First-principles data

GGA-PBEsol run on AuPdVTa5 [Pm], 2 + 2 superlattice finished: net magnetization = 0.13 μB/atom
PET-MAD-S 1.6 (machine-learned potential) run on Ga6Ba2SiGe [Aem2], 2 + 2 superlattice finished: bulk elastic modulus = 51 GPa
PBEsol+DMFT run on WC-type ruthenium monocarbide finished: largest screened d-shell local moment in the paramagnetic phase = 0.122 μB, largest instantaneous d-shell moment m_inst = 1.622 μB, quasiparticle mass enhancement = 1.179
GGA-PBEsol run on ScLiS2 [P3m1] finished: formation energy from the elements = -1.80 eV atom⁻¹
PET-OMAD-S (machine-learned potential) run on BiCdSrH [P4/nmm] finished: Hill-averaged shear modulus GH = 18.54 GPa, Young's modulus (Voigt–Reuss–Hill average) = 47.60 GPa, c11 = 75.20 GPa, c12 = 22.36 GPa, c13 = 26.35 GPa, c33 = 41.39 GPa
AM05 run on RuCo3Y2Si2Ge2 [Pmm2], 1 + 1 superlattice finished: density of electronic states g(E) within roughly 0.4 eV on either side of the Fermi level = 0.637 states/eV per atom, spin polarization P close to the Fermi level = 2.96 %
PET-OMat-S (machine-learned potential) run on InScSe2 [R3m] finished: formation energy from the elements = -1.18 eV atom⁻¹
GGA-PBEsol run on SnGeO4 [Cmmm] finished: mean atomic volume = 10.8 Å^3/atom
r²SCAN run on PtPdCoFe3 [P2/m], 2 + 2 superlattice finished: density of electronic states g(E) within roughly 0.4 eV on either side of the Fermi level = 0.498 states/eV per atom, spin polarization P close to the Fermi level = -51.29 %, highest spin moment of any atom = 3.115 μB
HSE run on Pt6PdCoSi2Ge2 [P1], 2 + 2 superlattice finished: density of electronic states g(E) within roughly 0.4 eV on either side of the Fermi level = 0.216 states/eV per atom
HSE run on HfRbCsF4Br2 [P2/m], 2 + 2 superlattice (remark: doubtful: it relaxed to a cell whose proportions differ from the given one's by over 8%) finished: formation energy from the elements = -3.03 eV atom⁻¹
PET-OMat-S (machine-learned potential) run on GaCrVC [P-3m1] finished: mean atomic volume = 11.6 Å^3/atom
OFR2 run on GaAlAg2O4 [P-3m1], 1 + 1 superlattice finished: mean atomic volume = 11.4 Å^3/atom
HSE run on PbAt2, two-dimensional (2D) nanosheet, two layers, parallel, At over Pb finished: ionization potential = 6.26 eV
WC run on Ti2NbMo3 [C2/m] (remark: doubtful: it includes the strain energy of another functional's geometry) finished: formation energy from the elements = -0.09 eV atom⁻¹
r²SCAN run on LaYIr2AlGa2 [Cm], 1 + 1 superlattice finished: D_calc = 9.296 g/cc, nearest-neighbor distance averaged over all atoms = 2.677 Å, unit-cell parameter a = 10.33 Å, b lattice parameter = 4.149 Å, lattice constant c = 7.230 Å, conventional unit-cell parameter β = 116.2 deg
EAM (force field) run on Zr8FeNiCo2 [P422], 1 + 1 superlattice (remark: doubtful: it relaxed to a cell whose proportions differ from the given one's by over 8%) finished: Hill-averaged shear modulus GH = 37.53 GPa, Young's modulus (Voigt–Reuss–Hill average) = 102.6 GPa, Poisson's ratio (Hill) = 0.366, longitudinal wave velocity of the polycrystalline aggregate = 4.913 km/s, transverse sound velocity vt of the polycrystalline aggregate = 2.255 km/s, Debye temperature ΘD from the average sound velocity = 288.4 K
PET-OMat-S (machine-learned potential) run on RuWCo2 [Pmm2], 3 + 3 superlattice finished: formation energy from the elements = 0.05 eV atom⁻¹
SCAN+rVV10 run on ordered Ta0.5Nb0.5N [Pmm2], 1 + 1 superlattice (remark: doubtful: it includes the strain energy of another functional's geometry) finished: formation energy from the elements = -1.39 eV atom⁻¹
r²SCAN run on GaAlCu2Co2Ru2 [P4mm], 2 + 2 superlattice (remark: doubtful) finished: formation energy from the elements = -0.01 eV atom⁻¹
LDA run on AuNi2 [P-3m1] finished: net magnetization = 0.35 μB/atom
rev-vdW-DF2 run on CdPb2S3 [Immm] finished: computed electronic band gap = 0.52 eV
MACE-MPA-0 (machine-learned potential) run on Al3CuRh2Pt2 [Pmmm], 3 + 3 superlattice finished: mean atomic volume = 13.9 Å^3/atom
GGA-PBEsol run on InCu2Cr [Fm-3m] finished: formation energy from the elements = 0.22 eV atom⁻¹
r²SCAN run on BiAl2Cs2AsH2 [P3m1], 1 + 1 superlattice finished: hole eff. mass (directional harmonic avg.) = 0.184 m_e
HSE run on SrInSnH [P3m1] finished: formation energy from the elements = -0.42 eV atom⁻¹
r²SCAN run on ε-tantalum(III) nitride [P-62m] finished: unit-cell parameter a = 5.208 Å, lattice constant c = 2.915 Å, D_calc = 14.18 g/cc, nearest-neighbor distance averaged over all atoms = 2.085 Å, average distance between Ta and its 3 nearest neighbours = 2.126 Å; vs experiment: a = 5.191, c = 2.906 Å (ε, hexagonal), density 14.3 g/cm³ (ε, hexagonal)
SevenNet-0 (machine-learned potential) run on Ga2In2AsPSb2 [P2], 1 + 1 superlattice finished: Hill-averaged shear modulus GH = 16.18 GPa, Young's modulus (Voigt–Reuss–Hill average) = 43.28 GPa, highest zone-center phonon frequency of the computed cell = 274.3 cm^-1, Poisson's ratio (Hill) = 0.338, empirical-model Hv = 2.443 GPa, longitudinal wave velocity of the polycrystalline aggregate = 3.580 km/s
v2-sregTM run on CaCoSi [P4/nmm] finished: density of electronic states g(E) within roughly 0.4 eV on either side of the Fermi level = 0.578 states/eV per atom
r²SCAN run on Ir2CaSrO6 [Amm2], 1 + 1 superlattice finished: density of electronic states g(E) within roughly 0.4 eV on either side of the Fermi level = 0.471 states/eV per atom
PBEsol+DMFT run on Cr3Si-type PtNb3 finished: largest screened d-shell local moment in the paramagnetic phase = 0.152 μB, largest instantaneous d-shell moment m_inst = 1.736 μB, quasiparticle mass enhancement = 1.128
HSE03 run on GaHg3Sr2Ba2 [Pmm2], 1 + 1 superlattice finished: density of electronic states g(E) within roughly 0.4 eV on either side of the Fermi level = 0.773 states/eV per atom